Simulation summary

| Compound | Space group | System | measured | Theory | Remark | Result |
|---|---|---|---|---|---|---|
| SrCuSb | P63/mmc | - | - | revPBE+D3(BJ) | - | electronic density of states near the Fermi level (within about 0.4 eV) 0.128 states/eV per atom |
| LaMnSi2 | Cmcm | neutral Si vacancy (3-fold site), 32-atom cell, from the pure elements | - | LAK | doubtful: it includes the strain energy of another functional's geometry | defect formation energy 0.26 eV |
| MnCoP | Pnma | (010) face, 6.9-Å-thick slab | - | PBE | - | electronic density of states near the Fermi level (within about 0.2 eV) 0.674 states/eV per atom; spin polarisation of the electronic states near the Fermi level -9.49 %; maximum atom-resolved spin moment 3.221 Bohr magnetons |
| ordered Si₀.₅Sn₀.₅ | Pmma | - | - | HSE06 | - | computed E_gap 0.22 eV |
| Ga2AlPAs2 | P3m1 | (11-20) surface, 10.0 Å film | - | HSE06@PBE | - | VBM depth below vacuum 5.60 eV |
| ordered Mg₀.₇₅Cd₀.₂₅O | Pm3̄m | neutral magnesium-site vacancy (V_{Mg}), 32-atom supercell, referenced to the pure elements | - | PET-OMat-S (machine-learned potential) | - | defect formation energy 5.62 eV |
| InBP₂ | R3m | - | - | LDA | - | atomic volume 17.4 Å³/atom |
| InAlO₃ | P6₃/mmc | (101̄0) face, 5.6-Å-thick slab | - | SevenNet-0 (machine-learned potential) | - | γ_surf 0.72 J/m² |
| K₃TaO₈ | I4̄2m | neutral potassium-site vacancy (V_{K}) (4-fold site), cell size N_atoms = 24 | - | r2SCAN | - | computed width of the largest electronic gap close to EF 3.814 eV; computed energy gap between occupied and unoccupied states 0.000 eV |
| TeSe | P4/mmm | (110) face, 11.6-Å-thick slab | - | MS2 | doubtful: it includes the strain energy of another functional's geometry | γ_surf 0.14 J/m² |
| CdHgZnTe3 | Imm2 | - | - | PBE | - | E_f -0.35 eV per atom |
| In2GaAs2Sb | P3m1 | neutral Sb-on-As antisite (site 2 of 4), 36-atom cell, from the pure elements | - | PBEsol | - | defect formation energy 0.37 eV |
| β-brass (CuZn) | Pm3̄m | niobium replacing zinc (Nb_{Zn}), 1-in-16 replacement | - | PBEsol | - | unit-cell edge length a 2.931 Å; ⟨d⟩ from the doped site to its 8 NNs 2.605 Å; volume change per atom 1.947 % |
| CuI (cuprous iodide) | P3m1 | free-standing 2D crystal, layer number N = 1 | CuI (F-43m): ionisation energy 6 eV (photoemission threshold) | PBE+D3(BJ) | - | VBM depth below vacuum 4.73 eV |
| NbMoCr2N2 | P4mm | - | - | PET-OMat-S (machine-learned potential) | without LO-TO splitting | highest-frequency Γ mode without LO–TO splitting 571 cm⁻¹ |
| ordered Sn₀.₂₅Ge₀.₃₇₅Si₀.₃₇₅ | Pm | neutral germanium-on-silicon antisite defect (Ge_{Si}) (next to 1 Ge and 3 Sn), cell size N_atoms = 32 | - | r2SCAN | - | computed energy gap between occupied and unoccupied states 0.048 eV |
| CuSe (copper monoselenide) | Pmmn | free-standing 2D crystal, number of layers: 2 | - | r2SCAN+rVV10 | - | electronic density of states near the Fermi level (within about 0.2 eV) 0.403 states/eV per atom |
| Li₅Sn₂ | R3̄m | (0001) face, 13.2-Å-thick slab | - | r2SCAN | - | work function Φ 3.52 eV |
| CrSiTe₃ (chromium silicon tritelluride) | - | iron replacing chromium (Fe_{Cr}) in a sheet, 1-in-6 replacement | - | HSEsol | - | computed width of the largest electronic gap close to EF 0.840 eV; computed energy gap between occupied and unoccupied states 0.840 eV; total magnetic moment per cell 16 Bohr magnetons; maximum atom-resolved spin moment 3.445 Bohr magnetons |
| 2H-WSSe | - | free-standing 2D crystal, layer number N = 1 | - | LDA | doubtful | EA 3.56 eV |
| TiMoC | P3m1 | - | - | PET-OMAD-S (machine-learned potential) | - | atomic volume 12.3 Å³/atom |
| CoNiAl₂ | Pmm2 | (110) face, 8.7-Å-thick slab | - | PBE | - | electronic density of states near the Fermi level (within about 0.2 eV) 0.872 states/eV per atom |
| cubic tripotassium antimonide | - | neutral antimony-site vacancy (V_{Sb}), supercell of 32 atoms, under potassium-rich conditions | - | PBE | doubtful: it includes the strain energy of another functional's geometry | defect formation energy 1.70 eV |
| MgSn₂O₃ | P2₁/m | (010) face, 4.0-Å-thick slab | - | PBE0@PBE | - | EA 2.19 eV |